am-InGaZnO<sub>4</sub>, O atom (bonded to 1 In, 1 Ga and 2 Zn; 3.37 Å from the defect) at an O vacancy (charge 0; the missing O was bonded to 1 In, 1 Ga and 1 Zn; nearest metals In at 1.4 Å, Ga at 1.6 Å, Zn at 2.3 Å, Zn at 2.8 Å and Zn at 3.0 Å) by DFT-r2SCAN (remark: such values missed their lab check; a learned potential made the glass) => ¹⁷O NMR quadrupolar coupling parameter C_Q -1.44 MHz, η<sub>Q</sub> 0.41
amorphous Ga-Zn oxide (Ga:Zn = 5:1), O atom (neighbours Ga at 1.89 Å (which has 5 O), Ga at 1.89 Å (4 O), Ga at 1.92 Å (3 O); 2.62 Å from the defect) at an O vacancy holding one H (charge 0; as H on metal; the missing O was bonded to 3 Ga; nearest metals Ga at 1.3 Å, Ga at 1.7 Å, Ga at 2.8 Å, Ga at 3.3 Å and Ga at 3.5 Å) by DFT-r2SCAN (remark: not checked against measurements; a learned potential made the glass; this form is never the stable one in HSE06) => oxygen-17 isotropic hyperfine coupling (HFC) -46.5 MHz, smallest-magnitude principal value of the ¹⁷O hyperfine tensor -37.0 MHz, intermediate-magnitude principal value of the ¹⁷O hyperfine tensor -37.2 MHz, largest-magnitude principal value of the ¹⁷O hyperfine tensor -65.3 MHz
fluorite CaF<sub>2</sub>, Si<sub>F</sub> by DFT-HSE06 (remark: the host's gap may be too narrow) => trap level E<sub>t</sub> − E<sub>v</sub> (2-/3-) 8.10 eV, trap depth E<sub>c</sub> − E<sub>t</sub> (2-/3-) 1.34 eV
Ge-Si bond oxidation in an aqueous medium with HO<sub>2</sub>⁻ as the oxidant (SiGe represented by a Ge(SiH<sub>3</sub>)F<sub>2</sub>-SiH<sub>3</sub> cluster), 3 further explicit waters, etchant at 1 mol/L, multistep oxidation by PBE0-D3(BJ)/SMD//B3LYP-D4 (remark: this method missed its lab check; no saddle was found, so a constrained structure stands in for it) => activation free energy from the separated reactants to the first transition state (Ge–O bond formation) at 25 °C 27.7 kJ/mol
the gas-phase ion-pair formation e⁻ + Ru(chd)(CO) → Ru(chd)⁻ + CO⁺ + e⁻, chd: 1,3-cyclohexadiene by PBE0-D3(BJ)//ωB97X-D3(BJ) (remark: not checked against measurements) => thermochemical onset at 0 K 16.04 eV
isolated system of one neutral neon atom and one neutral mercury atom, lowest electronic state found, relative to the separate atoms by scalar-relativistic ωB97M-V (remark: not checked against measurements) => interaction energy at a separation of 1.2 Å 44.09 eV, interaction energy at a separation of 1.3 Å 28.84 eV, interaction energy at a separation of 1.4 Å 19.03 eV, interaction energy at a separation of 1.5 Å 12.69 eV, interaction energy at a separation of 1.6 Å 8.552 eV, interaction energy at a separation of 1.8 Å 4.005 eV
orthorhombic YNi<sub>4</sub>Si (#65), with the a axis shorter than b by DFT-PBEsol (remark: not checked against measurements) => square of the intraband plasma energy along the a axis 15.1 eV², bb component of the squared intraband plasma frequency, (ħω_p,bb)² 25.2 eV², squared Drude plasma frequency (ħω_p)² along c 18.9 eV²
gas-phase electron-impact dissociative ionization PFCl + e⁻ → Cl⁺ + PF + 2e⁻ by B2GP-PLYP-D3(BJ)//ωB97X-D3(BJ) (remark: not checked against measurements) => thermochemical onset at 0 K 16.30 eV
Si (Fd-3m) with Sb on 1.56% of the Si sites (7.7×10²⁰ cm⁻³), periodic array of neutral dopants, at the undoped r2SCAN lattice, no spin-orbit coupling by LAK on r²SCAN geometries (remark: not checked against measurements) => n/N<sub>D</sub> 1
an extra Zn atom in amorphous CaMgSi2O6, charge 0, mean over cells' lowest sites by HSE06 on r²SCAN geometries (remark: not checked against measurements; a learned potential made the glass) => formation energy with μ_Zn set to the energy of an isolated Zn atom 0.90 eV
AlN, layered hexagonal, buckling suppressed by constraint, cation-site dopants Mg (12.5%) and Mo (4.17%), stress-free, one quasi-random Al40Mg6Mo2N48 cell by r²SCAN+rVV10 => cell volume divided by the number of cation sites 20.12 Å^3, lattice parameter ratio c/a 1.262
gaseous AlCl(NMe2)⁻, anion of: chloro(dimethylamido)aluminium by ωB97M-V//ωB97X-D3(BJ) => multiplicity of the most stable spin state 1